DFT results

Calculations on the elementary step CCHCHCCHC(C)O* + * → CCHCHCCHCO* + C* on Rh(211) with rev-vdW-DF2 yield a C-C distance in the transition state (breaking bond) of 1.77 Å, a magnitude of the transition state's imaginary frequency (rigid slab) of 500 cm-1, a net Bader charge on the adsorbate in the transition state of -1.35 e and a zero-point correction to the forward barrier of -0.11 eV.